At the PBEsol ΔSCF on r2SCAN+rVV10 geometries level, a Zn atom (in CH3Zn; bonded to C, and to 3 Ru of the surface) of reacted ZnMe2 (split into CH3Zn (on Ru) and CH3 (on Ru)) on (2×2)-O_hcp/Ru(0001) at θ_O = 0.25 (surface coverage 0.99 nm⁻²) (remark: its lab check passed, but had no case like this; its calibration, in a metal, may not carry over; other products may be lower) shows a Zn 2p3/2 core-level binding energy (CLBE, Fermi-level reference, aligned to one measured peak) of 1021.05 eV.

According to r²SCAN, an O atom (bonded to 2 Ga and 2 Zn; to 1 Ga and 2 Zn without the defect; 2.85 Å from the defect) at an O vacancy holding one H (charge -1; as H on metal; the missing O was bonded to 2 Ga and 2 Zn; nearest metals Ga at 1.8 Å, Zn at 2.2 Å, Ga at 2.4 Å, Zn at 3.3 Å and Ga at 3.6 Å) in amorphous oxide with a metal composition of In:Ga:Zn = 1:3:2 (remark: such values missed their lab check; a learned potential made the glass; metals trap two of the electrons, and in HSE06 such forms are almost never as stable as charge +1) has a ¹⁷O QCC (C_Q) of 1.21 MHz and an electric field gradient asymmetry parameter of 0.81.

At the r2SCAN on HSE06 geometries level, a Ta dopant on a Ga site in beta-gallium oxide [C2/m] (charge +1, spin 1/2, on the Ga site with 6 O at a mean 2.00 Å, about Cs symmetry, nucleus: Ga with 4 O at 1.83 to 1.85 Å, 3.34 Å from the atom with the most spin, mean of 2 alike) (remark: sensitive to the k-mesh) shows a ⁶⁹Ga quadrupole coupling constant of 16.4 MHz and a spin density integrated over the atom's Voronoi cell of 0.004 electrons.

According to r2SCAN+rVV10//rev-vdW-DF2, the reaction Rh(cod)(Cp)* → Rh(cod)* + (Cp)* on Rh(111) precovered with 7.6 CO per nm² (1.57 nm² cell, cod: 1,5-cyclooctadiene) (remark: the same calculation in rev-vdW-DF2 missed its lab check on clean surfaces' barriers; the path may rise further; any barrier to entering the layer is left out; only an estimate, as no saddle converged; the slab's lower magnetic state isn't used) has a TS energy vs. gas-phase reactant of -2.59 eV.

At the r2SCAN with half a core hole level, an O atom (neighbours Ga at 1.91 Å (which has 5 O), Ga at 1.97 Å (6 O), Ga at 2.02 Å (5 O), Zn at 2.17 Å (5 O)) in amorphous In-Ga-Zn oxide (In:Ga:Zn = 1:4:1) (defect-free, quenched sample 7, 1 eV broadening, energy scale calibrated to ZnO's measured peak) (remark: such values missed their lab check; a learned potential made the glass) shows an O K-edge absorption onset at a cross section of 0.25 Mb of 532.49 eV, an E_centroid (O K-edge XAS, 528–548 eV) of 539.51 eV, an energy of the 1st of 2 peaks in the oxygen K-edge X-ray absorption spectrum of 535.4 eV and an absorption peak position E_peak at the O K edge (peak 2 of 2) of 540.5 eV.

According to rev-vdW-DF2, Al/Ru-terminated RuAl(110) with adsorbed H2O has an adsorption-induced change in zero-point energy of 0.07 eV, a Bader net charge Q_ads of 0.03 e, a work function change upon adsorption at one adsorbate per 1.01 nm² of -0.54 eV and a highest-frequency harmonic mode of the adsorbate of 3696 cm-1.

At the r²SCAN level, an O atom (bonded to 2 Ga and 2 Zn; 2.96 Å from the defect) at an O vacancy (charge +2; the missing O was bonded to 3 Ga; nearest metals Ga at 2.0 Å, Ga at 2.2 Å, Ga at 2.2 Å, Ga at 3.1 Å and Ga at 3.6 Å) in a-GaZnO (Ga:Zn = 5:1) (remark: not checked against measurements; a learned potential made the glass; without the cell's charged background, about 0.2 eV higher per unit of positive charge; with the core hole its sign may differ) shows an initial-state O 1s core-level binding energy shift relative to the O average in the defect-free film of 0.73 eV and a change in the atom's initial-state O 1s binding energy on introducing the defect of 0.37 eV.

According to transition-state theory on PBEsol with r2SCAN+rVV10's prefactor, Cl_1 on monolayer MoSe2 (remark: the same calculation in r2SCAN+rVV10 missed its lab check on barriers; only a scale, as the barrier is under 3 kT) has a jump rate per path along the easiest diffusion direction at 250 °C of 6.3e+10 s⁻¹ and a jump rate per path along the easiest diffusion direction at 400 °C of 1.1e+11 s⁻¹.

At the harmonic transition-state theory on rev-vdW-DF2 level, H atom transfer from adsorbed CH3N(CH3)CH2CH2 to the Al-terminated Ni2Al3(10-11) surface, leaving CH3N(CH3)CHCH2* (remark: this method missed its lab check on barriers; the barrier may be too low, as DFT didn't follow the whole path) shows a log10 k_fwd (s⁻¹) at 200 °C of 1.8, a log10 k_fwd (s⁻¹) at 300 °C of 4.1, a log10 k_fwd (s⁻¹) at 400 °C of 5.7 and a log10 of the reverse rate constant in s⁻¹ at 300 °C, per site at unit coverages of 2.2.

At the r²SCAN level, a Zn atom (bonded to 4 O; 3.17 Å from the defect) at interstitial H (charge +1; as a hydroxyl; nearest metals Zn at 2.4 Å, Zn at 2.5 Å, Zn at 2.6 Å, Ga at 2.9 Å and Zn at 3.2 Å) in amorphous oxide with a metal composition of In:Ga:Zn = 2:1:3 (remark: such values missed their lab check; a learned potential made the glass; includes a lasting rearrangement of the glass) shows a ⁶⁷Zn quadrupole coupling constant (C_Q) of -20.7 MHz and an electric field gradient asymmetry parameter of 0.46.

According to r2SCAN on HSE06 geometries, Y on Hf's site next to interstitial H in monoclinic HfO2 [P21/c] (charge -1, spin 1/2, about C1 symmetry, nucleus: Y with 7 O at 2.15 to 2.35 Å and 1 H at 2.73 Å, part of the defect, 4.23 Å from the atom with the most spin) (remark: this charge is never the stable one) has a spin density integrated over the atom's Voronoi cell of 0.000 electrons.

At the r2SCAN molecular dynamics level, one impact of a neutral 35 eV Ar atom on GaN(0001) with three Cl for every four top Ga atoms (impinging along the normal 0.1 Å from the top atom (Cl), path 0.13 Å from Cl raised 2.1 Å above the top and 0.40 Å from Ga at the top, 0 K substrate, depth positive below the host's top atom, negative above) (remark: one trajectory, not a mean) shows a projectile kinetic energy at 51.2 fs of 2.22 eV, a projectile kinetic energy at 70.5 fs of 2.30 eV, a projectile kinetic energy at 91.2 fs of 2.33 eV, a projectile kinetic energy at 110.8 fs of 2.37 eV and a projectile kinetic energy at 130.5 fs of 2.37 eV.